Computed values

An atomically thin sheet of ZrSn₂S₅Se (Cm, #8) (2-layer-thick film) was studied in r²SCAN+D3(BJ), where its cleaving energy equals 0.31 J m-2.
An atomically thin sheet of hafnium zirconium titanium sulfide HfZrTi₂S₈ (C2/m, #12) (2-layer-thick film) was studied in r²SCAN+D3(BJ), where its cleaving energy equals 0.40 J m-2.